Calculated properties

Mg4Au3Zn (P4/mmm, No. 123) | r²SCAN | Bader volume averaged over Mg sites 5.8 Å3 | Bader volume averaged over Au sites 29.9 Å3 | Bader volume averaged over Zn sites 26.5 Å3